DFT-r2SCAN run on chlorine substituted for aluminum at the coincidence interface of RuAl(110) and oxygen-terminated alpha-quartz SiO2(0001), solute coverage 1 atom per 1.26 nm², 10:6 coincidence cell, 0° rotation, SiO2 strained 1.1% and -1% (remark: not checked against measurements; an idealized interface, with no sites tried inside the SiO2; the partner has distorted; may not be fully relaxed; the host has moments that may be an artifact; the interface was relaxed in a higher electronic state; a lower, rearranged form isn't counted; the conductor would break within itself first; the fracture surfaces are metastable; the bare oxygen-rich face may have a lower form) finished: energy to move a solute from a substitutional site in bulk RuAl to the RuAl fracture surface (negative if bound) = -5.79 eV